First-principles data

Ca4SSe2Te (P-4m2) by PBEsol (remark: without LO-TO splitting) → highest-frequency Γ mode without LO–TO splitting 295 cm^-1
GaAl2BP4 (R3m), -2.4% biaxial strain in the (0001) plane by PET-OMat-S (machine-learned potential) → ΔE vs. the undeformed cell 12.82 meV/atom, mean in-plane normal stress in the tension-positive convention -4.754 GPa